Computed values

Within r2SCAN + Boltzmann transport with a constant relaxation time, Cu3Au-type ScPt$_3$ (at the r2SCAN equilibrium geometry) (remark: this method missed its lab check on Hall coefficients for a constant mean free path) is found to have an ordinary low-field Hall coefficient R$_H$ at 295 K (negative for electrons) of 2.11 ×10⁻¹⁰ m³/C.
Within ωB97M-V//ωB97X-D3(BJ), the gas-phase dissociative ionization e⁻ + GaMe2(hfac) → GaMe2⁺ + hfac + 2 e⁻ (hfac: hexafluoroacetylacetonato) (remark: not checked against measurements) is found to have a 0 K thermochemical threshold energy of 10.77 eV.